Computed values

[r2SCAN+rVV10] wurtzite AlN(0001) film sandwiched between two Pt(111) electrodes under short-circuit boundary conditions, 8 cation planes thick, fcc Pt strained to fit the film, abrupt single-domain model, with 1 N removed and 1 O added for each outermost cation at its top interface, polarized toward the top interface, at the interface that the polarization points toward (remark: not checked against measurements; an electrode reconstructed): interfacial Al–Pt contact density (Al in the film, Pt in the electrode) = 28.0 per nm², smallest interatomic separation between film-side Al and electrode-side Pt = 2.32 Å, average Al–Pt contact length (Al in the film, Pt in the electrode) = 2.43 Å